{"compound": "rhombohedral Se10 Sn1 Ta4", "space_group": "R3m, no. 160", "method": "PBE+D3(BJ)", "ΔE_f [eV/atom]": -0.64}
{"compound": "cubic Cd1 Li3", "space_group": "Fm3̄m, no. 225", "method": "DFT (LDA)", "remark": "without LO-TO splitting", "highest-frequency Γ mode without LO–TO splitting [cm⁻¹]": 368}
{"compound": "orthorhombic Ag3 Na1 S2", "space_group": "Ibam, no. 72", "system": "keeping the Ag₃CuS₂ lattice", "method": "mBJ", "computed E_g [eV]": 2.28}
{"compound": "Ge1 Sb2 Se4", "system": "nanosheet, isotropic in-plane strain of +1.5%", "method": "DFT (r2SCAN)", "remark": "doubtful", "E_vac − E_VBM [eV]": 5.92}
{"compound": "α-TeO2", "space_group": "P41212", "method": "DFT (PBE)", "hole conductivity effective mass (directional harmonic mean) [m_e]": 1.917}
{"compound": "rhombohedral Li2 Nb1 O6 Ta1", "space_group": "R3̄, no. 148", "system": "biaxially strained by +2% in the (0001) plane", "method": "LAK", "electron band mass [m_e]": 0.66}
{"compound": "tetragonal Ca1 Cr2 O4 Sr1", "space_group": "I4/mmm, no. 139", "method": "DFT (PBE)", "remark": "not the ground state", "ρ [g/cm³]": 4.676, "average nearest-neighbor distance [Å]": 2.117, "lattice constant a [Å]": 5.532, "c-axis lattice parameter [Å]": 6.862, "mean bond length between the Cr site and its 4 nearest neighbours [Å]": 1.956}
{"compound": "Tl2MnO2F", "space_group": "C2/m", "method": "PBE+U", "maximum site-projected spin moment [μB]": 4.560}